Simulation summary

compound & symmetry & theory & real relative permittivity (n² − k²) at 633 nm & optical dielectric constant (imaginary part, 633 nm) \\
\hline
Mn-Fe compound Mn$_{3}$Fe & Cmcm, orthorhombic & r2SCAN & 2.6 & 27 \\
Sc5RhCu4 & P4/mmm & r2SCAN & -3.3 & 7.4 \\
CaIr2Sb2 & P4/nmm & r2SCAN & -4.2 & 14 \\
Pt$_{6}$Cu$_{5}$P (platinum copper phosphide) & C2/m, monoclinic & r2SCAN & -3.0 & 23 \\
Rh-Pt-Zn-Ga compound RhPtZnGa & Pmmm, orthorhombic & r2SCAN & -2.3 & 17 \\
La3RuBr3 & I4132 & r2SCAN+rVV10 & 8.0 & 5.9 \\
HfRu6Al5 & Immm & r2SCAN & -0.15 & 7.8 \\
HoTiSi (holmium titanium silicide) & P4/nmm, tetragonal & r2SCAN & 10 & 19 \\
NiSi$_{4}$P$_{4}$ & P1, triclinic & r2SCAN & 19 & 9.2 \\
La6AsP3Se2 & C2/m & r2SCAN+rVV10 & 8.1 & 3.4 \\
Ag-Zn compound Ag$_{3}$Zn$_{4}$ & Immm, orthorhombic & r2SCAN & -16 & 14 \\
HfZr2NiRu2Al3 & Amm2 & r2SCAN & 1.4 & 24 \\